DFT results

| formula | case | functional | remark | result |
|---|---|---|---|---|
| non-crystalline GeS2 | one CH4 molecule, saddle-point configuration at one amorphous cell's bottleneck, nearest atom 2.38 Å from the bottleneck center in the gas-free matrix, minimum penetrant–matrix distance H–S 2.37 Å | r2SCAN+rVV10 | a learned potential made the glass; the top is approximate, as no saddle converged | Bader charge of the molecule -0.02 e; longest bond length in the molecule 1.091 Å; largest displacement of an atom of the glass 0.69 Å; strain energy of the glass 0.49 eV |
| non-crystalline As2Se3 | one CO2 molecule, saddle-point configuration at one amorphous cell's bottleneck, nearest atom 2.23 Å from the bottleneck center in the gas-free matrix, minimum penetrant–matrix distance C–As 2.92 Å | r2SCAN+rVV10 | a learned potential made the glass; a lower path may be missing | Bader charge of the molecule -0.11 e; longest bond length in the molecule 1.172 Å; largest displacement of an atom of the glass 1.54 Å; strain energy of the glass 0.93 eV |
| carbon-doped oxide (SiCOH) with one CH3 per Si (amorphous Si22C22O33H66 model) | one NO molecule, saddle-point configuration at one amorphous cell's bottleneck, nearest atom 1.91 Å from the bottleneck center in the gas-free matrix, minimum penetrant–matrix distance O–H 2.50 Å | r2SCAN+rVV10 | the glass is a bond-switching model; the search can miss sites where the gas takes an electron or reacts; the top is approximate, as no saddle converged | Bader charge of the molecule -0.01 e; share of the free molecule's spin that stays on it 0.97; bond length in the molecule 1.165 Å; largest displacement of an atom of the glass 1.18 Å; strain energy of the glass 0.14 eV |
| non-crystalline La2Si2O7 | one H2O molecule, at one cell's bottleneck, in a ring of 3 La, 1 Si and 4 O atoms, centred 1.66 Å from the nearest atom of the undisturbed glass, closest contact H to O 1.40 Å, at the transition state | r2SCAN+rVV10 | a learned potential made the glass; bonds of the glass change; for the intact gas, which may also react with the glass | Bader charge of the molecule -0.05 e; longest bond length in the molecule 1.017 Å; largest displacement of an atom of the glass 0.84 Å; strain energy of the glass 1.22 eV |
| amorphous TiO2 | one N2 molecule, at one cell's lowest site, centred 2.21 Å from the nearest atom of the undisturbed glass, closest contact N to O 2.34 Å, at rest | r2SCAN+rVV10 | a learned potential made the glass | Bader charge of the molecule -0.07 e; bond length in the molecule 1.114 Å; largest displacement of an atom of the glass 0.41 Å; strain energy of the glass 0.47 eV |
| amorphous LaAlO3 | one H2 molecule, at one cell's bottleneck, in a ring of 2 Al, 2 La and 4 O atoms, centred 1.79 Å from the nearest atom of the undisturbed glass, closest contact H to O 1.81 Å, at the transition state | r2SCAN+rVV10 | a learned potential made the glass; for the intact gas, which may also react with the glass | Bader charge of the molecule -0.06 e; bond length in the molecule 0.750 Å; largest displacement of an atom of the glass 0.40 Å; strain energy of the glass 0.41 eV |
| non-crystalline ZrSiO4 | one H2O molecule, static geometry at the minimum-energy site of one simulation cell, centre 1.96 Å from the closest atom of the guest-free glass, closest contact H···O = 1.60 Å | r2SCAN+rVV10 | a learned potential made the glass; bonds of the glass change; for the intact gas, which may also react with the glass | Bader charge of the molecule 0.00 e; longest bond length in the molecule 1.007 Å; largest displacement of an atom of the glass 0.87 Å; strain energy of the glass 0.61 eV |
| borosilicate glass (BSG) with 4 B atoms per 15 Si atoms (Si30B8O72 cell) | one HF molecule, static geometry at the minimum-energy site of one simulation cell, centre 2.69 Å from the closest atom of the guest-free glass, closest contact H···O = 1.75 Å | r2SCAN+rVV10 | the glass is a bond-switching model | Bader charge of the molecule -0.04 e; bond length in the molecule 0.949 Å; largest displacement of an atom of the glass 0.14 Å; strain energy of the glass 0.07 eV |